First-principles data

θ-aluminium oxide, interstitial calcium diffusion, path: the lowest for long-range travel along one line, charge +2 by r²SCAN (remark: a rival form or path lies close; not checked against measurements) → migration barrier at a hydrostatic volumetric strain of -1.5% 1.009 eV, migration barrier at a hydrostatic volumetric strain of +1.5% 0.878 eV, activation energy for migration under +2% biaxial strain in the (001) plane 0.582 eV, activation energy for migration with uniaxial stress along [100] giving -1% strain 1.081 eV, activation energy for migration with uniaxial stress along [100] giving +1% strain 0.807 eV
α-titanium (P6_3/mmc, no. 194), interstitial helium diffusion, path: the lowest for long-range travel by PBEsol (remark: a rival form or path lies close; this method missed its lab check) → migration barrier at a hydrostatic volumetric strain of -1.5% 0.334 eV, migration barrier at a hydrostatic volumetric strain of +1.5% 0.330 eV, activation energy for migration under -2% biaxial strain in the (001) plane 0.326 eV, migration energy at -1% strain under uniaxial stress along [100], most favorable orientation 0.306 eV, migration energy at +1% strain under uniaxial stress along [100], most favorable orientation 0.292 eV
zinc-blende aluminium arsenide, interstitial boron diffusion, path: the lowest for long-range travel, charge -1 by r²SCAN (remark: a rival form or path lies close; not checked against measurements) → migration barrier at a hydrostatic volumetric strain of -1.5% 0.388 eV, migration barrier at a hydrostatic volumetric strain of +1.5% 0.481 eV, lowest migration barrier over all orientations under -2% biaxial strain in the (001) plane 0.334 eV, lowest migration barrier over all orientations under +2% biaxial strain in the (001) plane 0.458 eV, migration energy at -1% strain under uniaxial stress along [110], most favorable orientation 0.376 eV, migration energy at +1% strain under uniaxial stress along [110], most favorable orientation 0.345 eV
cubic tantalum(IV) carbide, vacancy-mediated nitrogen diffusion on the carbon sublattice, path: the lowest for long-range travel by PBEsol (remark: a rival form or path lies close; not checked against measurements) → migration barrier at a hydrostatic volumetric strain of -1.5% 3.960 eV, migration barrier at a hydrostatic volumetric strain of +1.5% 3.580 eV, lowest migration barrier over all orientations under -2% biaxial strain in the (001) plane 3.941 eV, lowest migration barrier over all orientations under +2% biaxial strain in the (001) plane 3.058 eV, migration energy at -1% strain under uniaxial stress along [100], most favorable orientation 3.743 eV, migration energy at +1% strain under uniaxial stress along [100], most favorable orientation 3.605 eV
rock-salt titanium(III) nitride (Fm-3m, no. 225), vacancy-mediated vanadium diffusion on the titanium sublattice, path: the lowest for long-range travel by PBEsol (remark: a rival form or path lies close; not checked against measurements) → migration barrier at a hydrostatic volumetric strain of -1.5% 3.863 eV, migration barrier at a hydrostatic volumetric strain of +1.5% 3.502 eV, lowest migration barrier over all orientations under -2% biaxial strain in the (001) plane 3.848 eV, lowest migration barrier over all orientations under +2% biaxial strain in the (001) plane 3.080 eV, migration energy at -1% strain under uniaxial stress along [100], most favorable orientation 3.655 eV, migration energy at +1% strain under uniaxial stress along [100], most favorable orientation 3.552 eV
BN (boron nitride) (F-43m, no. 216), vacancy-mediated zinc diffusion on the boron sublattice, path: the lowest for long-range travel, charge -4 by r²SCAN (remark: the pair may not be bound; not checked against measurements) → migration barrier at a hydrostatic volumetric strain of -1.5% 3.277 eV, migration barrier at a hydrostatic volumetric strain of +1.5% 3.227 eV, lowest migration barrier over all orientations under -2% biaxial strain in the (001) plane 2.948 eV, lowest migration barrier over all orientations under +2% biaxial strain in the (001) plane 2.952 eV, migration energy at -1% strain under uniaxial stress along [110], most favorable orientation 3.175 eV, migration energy at +1% strain under uniaxial stress along [110], most favorable orientation 3.160 eV
Si2N2O (disilicon dinitride oxide) (Cmc2_1, no. 36), interstitial cobalt diffusion, path: the lowest for long-range travel along one line, charge 0 by r²SCAN (remark: a rival form or path lies close; the supercell may bias an open shell's anisotropy; not checked against measurements) → migration barrier at a hydrostatic volumetric strain of -1.5% 0.640 eV, migration barrier at a hydrostatic volumetric strain of +1.5% 0.635 eV, activation energy for migration under -2% biaxial strain in the (001) plane 0.630 eV, activation energy for migration under +2% biaxial strain in the (001) plane 0.644 eV, activation energy for migration with uniaxial stress along [100] giving -1% strain 0.639 eV, activation energy for migration with uniaxial stress along [100] giving +1% strain 0.614 eV
hexagonal germanium oxide, interstitial indium diffusion, path: the lowest for long-range travel along one line, charge +3 by r²SCAN (remark: a rival form or path lies close; an unconfirmed saddle; not checked against measurements) → migration barrier at a hydrostatic volumetric strain of -1.5% 0.430 eV, migration barrier at a hydrostatic volumetric strain of +1.5% 0.435 eV, activation energy for migration under -2% biaxial strain in the (001) plane 0.421 eV, activation energy for migration under +2% biaxial strain in the (001) plane 0.395 eV, migration energy at -1% strain under uniaxial stress along [100], most favorable orientation 0.450 eV, migration energy at +1% strain under uniaxial stress along [100], most favorable orientation 0.403 eV